DFT results

| Crystal | Functional | Interface energy [J/m²] |
|---|---|---|
| NiB in contact with AlGaN$_{2}$ (000$\bar{1}$) | r2SCAN meta-GGA | 1.48 |
| TiGa$_{3}$ in contact with In$_{2}$AsP (001) | r2SCAN meta-GGA | 0.84 |
| Hf$_{5}$Si$_{3}$ in contact with AlN (0001) | r2SCAN meta-GGA | 1.71 |
| Na in contact with CdTe (001) | r2SCAN meta-GGA | -2.50 |
| Ta$_{3}$B$_{4}$ in contact with ZnSe (110) | r2SCAN meta-GGA | 1.92 |
| TaIr on 4H-SiC(000-1) | r2SCAN meta-GGA | 1.14 |
| W$_{5}$Si$_{3}$ in contact with Si (111), with Te segregated at the interface | r2SCAN meta-GGA | 1.52 |
| LaPd$_{3}$ in contact with 4H-SiC (000$\bar{1}$) | r2SCAN meta-GGA | 1.01 |
| Mo in contact with AlGaAs$_{2}$ (001) | r2SCAN meta-GGA | 1.48 |
| ScIr$_{2}$ in contact with AlN (10$\bar{1}$0) | r2SCAN meta-GGA | 1.91 |
| ZrC in contact with 6H-SiC (000$\bar{1}$) | r2SCAN meta-GGA | 1.87 |
| ZrSi2 on Si(001), with segregated Sc | r2SCAN meta-GGA | 0.48 |
| CuTe on AlN(10-10) | r2SCAN meta-GGA | 1.90 |
| TiGe$_{2}$ in contact with CdS (000$\bar{1}$) | r2SCAN meta-GGA | 0.27 |
| Li in contact with InAlP$_{2}$ (110) | r2SCAN meta-GGA | -3.55 |
| InP$_{3}$ in contact with Ga$_{2}$AsSb (001) | r2SCAN meta-GGA | 0.83 |